Calculations on BaSrGe2S6 (P-6m2) with MACE-MPA-0 (machine-learned potential) yield a volume of 23.7 Å³/atom.

Calculations on Li₂VBiO₆ (R3) ((0001) biaxial strain, ε = -1%) with PBEsol yield a volume of 10.8 Å³/atom.

Calculations on NiGa4 (I4/mmm) with PBEsol yield a density of states within about 0.4 eV of the Fermi energy of 0.419 states/eV per atom.

With PBEsol, we obtain for ScMg₂Se₃F (P6̄m2) ((0001) biaxial strain, ε = +3%) a volume of 18.8 Å³/atom.

Calculations on ottemannite tin sesquisulfide ((010) biaxial strain, ε = +3%) with r²SCAN yield a mh* (harmonic average over directions) of 0.813 m_e.

With PBEsol, we obtain for CuPt-ordered InGaSb₂ (biaxially strained by +2% in the (0001) plane, cell otherwise fixed) a mean NN distance of 2.726 Å, a min. Sb–1NN distance of 2.669 Å and a largest Sb–ligand distance in the first coordination shell of 2.842 Å.

Calculations on In₅AlN₃As₃ (Cm) (uniaxial ε_[010] = +2.25%, ε⊥ = 0) with PBE yield a mean NN distance of 2.242 Å, a min. Al–1NN distance of 1.905 Å and a largest Al–ligand distance in the first coordination shell of 1.936 Å.

With PBEsol, we obtain for Zn₄S₂SeTe (Pmm2) ((010) biaxial strain, ε = -1%) (remark: doubtful) a static εr of 10.3.

Calculations on Al5GaP6 (P31m) (+0.8% biaxial strain in the (0001) plane) with PET-MAD-S 1.6 (machine-learned potential) (remark: without LO-TO splitting) yield a highest Γ-point phonon frequency of 428 1/cm.

Calculations on CuAl2-type chromium diantimonide (ferromagnetic (001) sheets with alternating magnetization) with rSCAN (remark: doubtful: it includes the strain energy of another functional's geometry) yield an energy referenced to the state obtained from a ferromagnetic (FM) initial guess of 399.0 meV per Cr atom.

With revPBE+SOC, we obtain for a nanosheet of WMoS₄ (uniaxial strain εyy = +1.5%, y in-plane and ⊥ shortest lattice vector) a calculated energy gap of 1.46 eV.

Calculations on Au₄SrP₂ (R3̄m) with LDA yield a calculated energy gap of 0.00 eV.